Computed values

r²SCAN+rVV10 predicts that Tl2SrPuS4 (#10) has a me* of 5.50 m₀. r²SCAN+rVV10 gives Zr2I3Br3 (#189) a me* of 1.40 m₀.